DFT results

Calculations on the initial uptake of bis(ethylcyclopentadienyl)ruthenium after the inhibitor trimethylamine (100 Pa; a full layer wherever it stays) on bare Ru(0001) versus methylated amorphous SiO2 (a model of SiOCH), with 2.8 Si-CH3 and 1.4 OH per nm² (precursor at 10 Pa) with transition-state theory on optB88-vdW//r²SCAN+rVV10 (no better than guessing on published processes) (remark: r2SCAN+rVV10 missed its lab check on sticking probabilities; first steps on ideal surfaces, not a film's selectivity; one patch of a glass that a learned potential made; the slab may have a lower form; this approach missed its lab check on selectivity; uptake on Ru(0001) is rough; uptake on SiOCH may be too high) yield a log10 of the uptake rate on Ru(0001) over that on SiOCH (250 °C) of 7.2 and a log10 of the uptake rate on Ru(0001) over that on SiOCH (350 °C) of 5.2.